Computed values

compound	symmetry	case	method	result	expt.
LaMg$_2$Ni	Cmcm	-	r²SCAN	shear modulus 18 GPa; Young's modulus 48 GPa	-
TaAu8	Immm	no spin	r²SCAN	density 18.49 g/cm³; cohesive energy 3.90 eV/atom; states at Fermi level 0.417 per eV per atom	-
Lu7ZrW8O32	P1	-	r2SCAN+U	largest atomic moment 0.83 μB; magnetisation 0.10 T; lead of parallel spins over the best other order -3 meV per magnetic atom	-
Au3Sn	I4/mmm	(211) surface	r²SCAN	work function 4.59 eV	-
Rb3TaO4	I-42m	-	DD-RSH-CAM with spin-orbit coupling	calculated band gap 7.37 eV	-
Pd$_6$Pt$_3$Ga(113) surface	P2$_1$/m	-	r²SCAN	work function 5.23 eV	-
TiNb$_2$C$_2$	C2/c	-	PBEsol	density 6.80 g/cm³; energy above competing phases 37 meV/atom; states at Fermi level 0.68 per eV per atom	-
Tl$_2$MgSiSe$_4$	I$\bar{4}$2m	-	HSE06 with spin-orbit coupling where it matters, at 300 K	density-of-states mass of the holes in HSE06 1.18 mₑ	-
Ge$_2$Te$_3$	C2/m	-	HSE06	calculated least direct gap 1.76 eV; calculated band gap with spin-orbit coupling 1.56 eV	-
Nb$_3$C$_2$(20$\bar{1}$) surface	C2/m	-	r²SCAN	work function 3.81 eV	-
Y$_3$BiS$_6$(10$\bar{1}$) surface	P2$_1$/m	-	r2SCAN+rVV10	ionization potential 5.70 eV	-
Cr$_2$GaN	P6$_3$/mmc	-	r²SCAN	density 6.70 g/cm³; energy above competing phases 33 meV/atom; cohesive energy 4.11 eV/atom; states at Fermi level 0.48 per eV per atom	density = 6.82 g/cm³ (theoretical density from lattice parameters)
Hg$_3$Cd$_8$CrTe$_{12}$(10$\bar{1}$) surface	P1	-	r2SCAN+rVV10	surface energy 0.34 J/m2	-
GaCrO$_3$	R32	-	r²SCAN	magnetic moment 0.00 μB/atom	-
Zr$_3$Ti$_2$Ge$_3$(11$\bar{2}$2) surface	P6$_3$/mcm	-	r²SCAN	surface energy 1.97 J/m2	-
AgPbBr$_3$(01$\bar{1}$5) surface	R3c	-	r2SCAN+rVV10	surface energy 0.32 J/m2	-